When the etch step *Zn + *OH + HF(g) + NH3(g) → *Zn-F + H2O(g) + NH3(g) (HF turning OH into H2O, with NH3 as the proton's relay) on hydroxylated wurtzite ZnO(0001), with 5.6 bridging OH per nm² (1.08 nm² cell) is calculated with RPBE//r²SCAN+rVV10 (remark: not checked against measurements; the polar slab has an unscreened field), the energy change on co-adsorbing the two unreacted molecules (negative means bound) is -0.31 eV, the overall reaction energy (isolated reactants to isolated products) is -0.47 eV, the ΔEr for the most favorable site identified (isolated reactants → isolated products) is -0.58 eV and the energy change on forming the adsorbed products from the separated reactants is -1.52 eV.

When the point defect Co_Ge in alpha-Ge (uncharged, spin magnetic moment 1 μB) is calculated with PBEsol (partly with r²SCAN force constants) + T-matrix and Boltzmann transport (remark: the same calculation in r2SCAN missed its lab check; leaves out scattering by the defect's spin or reorientation; from a small supercell, whose images affect the defect strongly; the host's gap nearly or wholly closes in this functional; sensitive to a small gap between the defect's levels), the critical defect concentration for a 10% drop in κL at 300 K is 9.3e+18 per cm³ and the critical defect concentration for a 50% drop in κL at 300 K is 1.8e+20 per cm³.

We ran GGA-PBEsol on the band of the symmetric Al-C stretch of CH3 bonded to Al (one mode per cell) at the reacting site after the step Si-H* + AlMe3 → Si-AlMe2* + CH4 on (2×1)-reconstructed Si(100) surface with each dimer atom capped by a single H (A_cell = 1.2 nm²) (remark: the product may have lower forms) and found that its wave number (harmonic) is 570 cm⁻¹.

We ran r²SCAN on substitutional Ga on the Si site at the C core of the vacancy Frank partial in SiC (P6_3mc, no. 186) (4H polytype, b = 1/4[0001], u = ⟨11-20⟩, stacking-fault plane (0001), lowest-energy core model found, linear defect density 1 per 12.3 Å) and found that its shortest interatomic distance to Ga at the core in charge state -1 is 1.98 angstrom, its q_Löwdin(Ga) at the dislocation core, defect charge q = -1 is 0.49 e, its distance r from the core center, most stable site, charge state -1 is 2.5 angstrom and its ΔV/V (Voronoi) of its most favorable site in the clean core (q = -1) is 10.4 %.